DFT results

Q: What does DFT-r2SCAN give for a Sc-for-Pd substitution (4-fold site) in Pd2Si in No. 157 (1 in every 18 substituted)?
A: The length of lattice vector a is 6.652 Å, the cell length c is 3.376 Å, the avg. dopant–NN distance (4 neighbors) is 2.704 Å and the relative change in volume per atom is 1.871 %.